* magnesium tetraboride (MgB₄) (#62), magnesium-site silver, substitution level 1/8: r²SCAN lattice constant a 5.534 Å, lattice constant b 4.398 Å, lattice constant c 7.372 Å, mean distance from the doped site to its 5 nearest neighbours 2.462 Å, change in volume per atom 0.995 %
* YRu₂GeP (#107), ruthenium-site copper, substitution level 1/10: r²SCAN lattice constant a 4.082 Å, lattice constant c 9.892 Å, mean distance from the doped site to its 4 nearest neighbours 2.440 Å, change in volume per atom -0.431 %
* Mo₄S₂SeTe₅ (#156), sulfur-site phosphorus (site 2 of 2), substitution level 1/6: r²SCAN+rVV10 lattice constant a 3.429 Å, lattice constant c 26.88 Å, mean distance from the doped site to its 3 nearest neighbours 2.433 Å, change in volume per atom -0.816 %
* manganese monoboride (MnB) (#141), manganese-site titanium, substitution level 1/16: r²SCAN lattice constant a 2.968 Å, lattice constant c 15.41 Å, mean distance from the doped site to its 7 nearest neighbours 2.261 Å, change in volume per atom 0.994 %
* CuAsO₄ (#109): r²SCAN lattice constant a 6.314 Å, lattice constant c 5.743 Å, density 5.873 g/cm³, mean distance to the nearest neighbour 1.820 Å, shortest distance between two atoms 1.796 Å
* Pd₃Sn (#166): r²SCAN lattice constant a 5.665 Å, lattice constant c 6.947 Å, density 11.30 g/cm³, mean distance to the nearest neighbour 2.833 Å, mean distance from Sn to its 12 nearest neighbours 2.834 Å
* Ba2SrGa (P4/mmm), La substituting for Ba, 1 in 16: r²SCAN lattice constant a 4.180 Å, lattice constant c 10.57 Å, mean distance from the doped site to its 13 nearest neighbours 3.981 Å, change in volume per atom -1.603 %
* Pb₂Cd₂S₃Se (#166), selenium-site antimony, substitution level 1/4: r²SCAN lattice constant a 4.066 Å, lattice constant c 40.26 Å, mean distance from the doped site to its 6 nearest neighbours 3.050 Å, change in volume per atom 0.481 %
* Ga₄Al₃AsSb₆ (#8), gallium-site zinc (site 3 of 4), substitution level 1/12: r²SCAN lattice constant a 7.457 Å, lattice constant b 4.306 Å, lattice constant c 24.66 Å, mean distance from the doped site to its 4 nearest neighbours 2.615 Å, change in volume per atom -0.348 %
* Zr₅Ge₃ (#69), germanium-site antimony (9-fold site), substitution level 1/12: r²SCAN lattice constant a 10.07 Å, lattice constant b 10.09 Å, lattice constant c 12.61 Å, mean distance from the doped site to its 9 nearest neighbours 2.872 Å, change in volume per atom 1.274 %
* PtZn2Al (P63/mmc), Si substituting for Al, 1 in 8: r²SCAN lattice constant a 4.208 Å, lattice constant c 8.028 Å, mean distance from the doped site to its 3 nearest neighbours 2.362 Å, change in volume per atom -0.385 %
* CdZn₄S₄Se (#119), selenium-site bromine, substitution level 1/5: r²SCAN lattice constant a 3.915 Å, lattice constant c 28.12 Å, mean distance from the doped site to its 4 nearest neighbours 2.661 Å, change in volume per atom 1.399 %
* Pt₅Ni₃Ge₇Si (#6), germanium-site arsenic (site 7 of 7), substitution level 1/21: r²SCAN lattice constant a 8.211 Å, lattice constant b 3.618 Å, lattice constant c 8.217 Å, mean distance from the doped site to its 8 nearest neighbours 2.632 Å, change in volume per atom 0.252 %
* LiCuAl₂Se₄ (#121): r²SCAN lattice constant a 5.513 Å, lattice constant c 11.63 Å
* sodium lanthanum titanate (NaLaTi₂O₆) (#146): r²SCAN lattice constant a 5.469 Å, lattice constant c 13.39 Å
* Mg2CdZnSe4 (Cm): HSE lattice constant a 15.49 Å, lattice constant b 4.201 Å, lattice constant c 7.277 Å